PBEsol predicts that a neutral N interstitial in Ca2Cu3AlGe4 (P-4m2) (30-atom cell, from the pure elements) has a formation enthalpy of 1.0 eV.